We ran DFT-r2SCAN on AgNbO3 (Pm-3m) (remark: has imaginary modes; without LO-TO splitting) and found that its highest phonon wavenumber at q = 0 (without LO–TO splitting) is 500 1/cm.
When K2TiF5 (Pnma) is calculated with r2SCAN+U (remark: without LO-TO splitting), the highest phonon wavenumber at q = 0 (without LO–TO splitting) is 585 1/cm.